Simulation summary

Cu impurity at the coincidence-matched Rh(111)/bilayer-graphene heterointerface, one solute atom per 0.81 nm², matched at 13:16 surface cells, rotated by 13.9°, graphene strained by -1.6% and -1.6%
functional: RPBE+D4
remark: the same calculation in r2SCAN missed its lab check; an idealized interface, with no sites tried inside the graphene; its dispersion energy is unsure; its electronic state is unsure
Rice-Wang change in the work of separation per solute atom (negative if embrittling) (solute on the graphene fracture surface): 3.57 eV

gas-phase ion-pair formation e⁻ + InBr3(NCMe) → InBr3⁻ + MeCN⁺ + e⁻, NCMe: acetonitrile
functional: CCSD(T)//ωB97X-D3(BJ)
remark: not checked against measurements
thermochemical threshold energy at 0 K: 10.58 eV

zinc-blende ZnSe, Pd<sub>Zn</sub>
functional: HSE06
emission width at 300 K (hole capture at charge -1): 0.28 eV

gaseous AlHFCl, name: chlorofluorohydridoaluminium
functional: binary-encounter-Bethe (BEB) theory on G0W0 levels//ωB97X-D3(BJ)
remark: not checked against measurements
total electron-impact ionization cross section at 200 eV: 5.69 Å²
total electron-impact ionization cross section at 500 eV: 3.38 Å²
total electron-impact ionization cross section at 1000 eV: 2.06 Å²

gaseous CH3B(CH3)GeH2CH3
functional: ωB97X-D3(BJ)
dipole moment: 1.32 D

low-quartz SiO<sub>2</sub> (0001) surface capped with F at 9.7 atoms per nm², etch step (*O)2SiF2 + HF(g) + NH3(g) → (*O)SiF3 + *OH + NH3(g) (HF breaking the Si-O back bond, with NH3 as the proton's relay), 1.44 nm² cell
functional: RPBE//r2SCAN+rVV10
remark: r2SCAN+rVV10 missed its lab check on barriers; a barrierless path may exist; a higher saddle may lie on the way; the saddle covers only a later part of the step
activation barrier (from the start of the path): 0.11 eV
transition-state energy (relative to the separated reactants): 0.25 eV

elementary step CH<sub>3</sub>CH(CH<sub>3</sub>)OH* → CH<sub>3</sub>CH(CH<sub>3</sub>)O* + H* on C<sub>2</sub>H<sub>5</sub>-covered Ru(0001) with 4.9 preadsorbed C<sub>2</sub>H<sub>5</sub> per nm², 1.02 nm² cell
functional: optB88-vdW//rev-vdW-DF2
remark: the same calculation in rev-vdW-DF2 missed its lab check on clean surfaces' barriers; the layer has a lower arrangement that the search missed; the search may have missed a lower arrangement of the layer
activation barrier from the adsorbed reactant: 0.67 eV
energy of the transition state less that on the clean surface, both relative to the gas: 0.18 eV

amorphous In-Ga-Zn oxide (In:Ga:Zn = 2:1:3), O atom (of a hydroxyl; neighbours In at 2.15 Å (which has 6 O), In at 2.17 Å (5 O), In at 2.40 Å (6 O); H at 0.994 Å; 0.99 Å from the defect) at interstitial H (charge +1; as a hydroxyl; nearest metals In at 2.6 Å, Ga at 2.6 Å, In at 2.7 Å, In at 3.1 Å and In at 3.2 Å)
functional: HSE06 on r2SCAN geometries
remark: such values missed their lab check; a learned potential made the glass; includes a lasting rearrangement of the glass
quadrupole coupling C_Q of ¹⁷O: -4.74 MHz
field-gradient asymmetry η: 0.54

gas-phase abstraction Hf(N(CH3)2)3Cp + CH3 → Hf(CH3NCH2)(N(CH3)2)2Cp + CH4
functional: ωB97M-V//ωB97X-D3(BJ)
Eckart tunneling factor at the highest transition state (100 °C): 3.2
Eckart tunneling factor at the highest transition state (200 °C): 2
Eckart tunneling factor at the highest transition state (300 °C): 1.6
Eckart tunneling factor at the highest transition state (400 °C): 1.4

interstitial F at the (103)[010] symmetric tilt grain boundary in C11b MoSi2, most stable interstitial site, one solute atom per 0.99 nm²
functional: r²SCAN
remark: not checked against measurements
segregation energy from an interstitial site in bulk MoSi2 (negative if bound): -1.45 eV

F-43m AlP with [C_Al] = 1.5×10²¹ cm⁻³ (6.25% of Al sites), periodic array of neutral dopants, at the undoped r2SCAN lattice, no spin-orbit coupling
functional: HSE06 on r2SCAN geometries
remark: not checked against measurements
shift of the valence band edge on doping (aligned at the host's cores): 0.069 eV
spectral weight kept by the valence band edge: 94 %
share of the valence band edge on C: 1.0 %
spin splitting of the valence band edge (minority minus majority): 0.026 eV
shift of the conduction band edge on doping (aligned at the host's cores): 0.012 eV
spectral weight kept by the conduction band edge: 93 %

an extra Ta atom in amorphous W64B20N16, relaxed from the largest voids, mean over sites
functional: PBEsol on r2SCAN geometries
remark: the same calculation in r2SCAN missed its lab check; a learned potential made the glass; other atoms move most in some hops; single hops understate the barrier to diffusion
barrier of the easiest single hop: 2.31 eV
solution energy at the easiest hop's saddle (against bulk Ta): 2.59 eV

vapor-phase conversion of NbBr₅ to Nb(CH₃N(CH₃)NH)Br₄ by protonolysis with (CH₃)₂NNH₂ (byproduct HBr)
functional: ωB97X-D3(BJ)
activation entropy at 298 K and 1 bar (from separated reactants, singlet path): -191.0 J/(mol K)
zero-point contribution to the activation enthalpy (from separated reactants, singlet path): -9.0 kJ/mol

outward S diffusion at RhAl(110) (Al/Rh termination), 1.3 S atoms/nm², from its most stable site 2.15 to 4.3 Å deep to that on the surface
functional: BEEF-vdW + harmonic transition-state theory on rescaled rev-vdW-DF2 geometries and vibrations
remark: not checked against measurements; metastable, as a structure with a displaced host atom lies lower; the saddle leads to a state with a displaced host atom
log10 of the rate constant in s⁻¹ (200 °C): 11.9
log10 of the rate constant in s⁻¹ (300 °C): 12.1
log10 of the rate constant in s⁻¹ (400 °C): 12.2

clean (001)-oriented C54 TiSi<sub>2</sub> surface, surface Ti atom (bonded to 8 Si, and to Br of the adsorbate; 0.1 Å above the adsorbate-free surface's top heavy atom; one of 2 alike) beside reacted SiBr4 (split into Br2Si (on Si and Ti) and 2 × Br (on Ti)), coverage 0.64 per nm²
functional: RPBE ΔSCF on r2SCAN+rVV10 geometries
remark: its lab check passed, but had no case like this; the thin slab distorts; the surface is metastable, as it has a lower form; its calibration, in a metal, may not carry over; other products may be lower
core-level Ti 2p3/2 binding energy (from the Fermi level, calibrated to one measured line): 454.11 eV

amorphous Ga2O3, O atom (neighbours Ga at 1.79 Å (which has 4 O), Ga at 1.88 Å (5 O), Ga at 1.99 Å (5 O); 1.44 Å from the defect) at an O vacancy (charge +2; the missing O was bonded to 3 Ga; nearest metals Ga at 1.6 Å, Ga at 2.1 Å, Ga at 2.2 Å, Ga at 3.1 Å and Ga at 3.3 Å)
functional: r2SCAN ΔSCF
remark: not checked against measurements; a learned potential made the glass; includes a lasting rearrangement of the glass; without the cell's charged background, about 0.2 eV higher per unit of positive charge
core-level O 1s binding-energy shift (relative to its element's mean in the defect-free film): 0.25 eV